Calculated properties

[TPSS] TiN (space group P63/mmc): formation energy = -1.7 eV per atom [measured: TiN (rock-salt (B1), Fm-3m): formation enthalpy = -338 kJ/mol (293 K)]